Calculated properties

Q: What does hybrid DFT (HSE06) give for moskvinite-(Y) (KNa2YSi6O15)?
A: The calculated direct gap Eg^dir is 6.86 eV and the calculated Eg^SOC is 6.71 eV.

Q: What does hybrid DFT (HSE06) give for C12H18BaN8O10 (#5)?
A: The calculated direct gap Eg^dir is 4.20 eV and the calculated Eg^SOC is 4.19 eV.

Q: What does hybrid DFT (HSE06) give for K3GdI6 (C2)?
A: The calculated direct gap Eg^dir is 4.37 eV and the calculated Eg^SOC is 3.81 eV.

Task: estimate the hybrid DFT (HSE06) result for Cs2KInSb2 (#72).
Answer: calculated direct gap Eg^dir 1.58 eV, calculated Eg^SOC 1.33 eV and calculated minimum direct band gap with spin-orbit coupling 1.41 eV

Task: estimate the r2SCAN+rVV10 result for RbSr2US5 (#71).
Answer: calculated direct gap Eg^dir 1.27 eV and calculated Eg^SOC 0.93 eV

Task: estimate the hybrid DFT (HSE06) result for VCrAl (#107).
Answer: calculated direct gap Eg^dir 1.12 eV

Q: What does hybrid DFT (HSE06) give for Li3Sc2NpSe6 (#12)?
A: The calculated direct gap Eg^dir is 1.62 eV.

Q: What does hybrid DFT (HSE06) give for NaLi2CrF6 (#146)?
A: The calculated direct gap Eg^dir is 6.02 eV.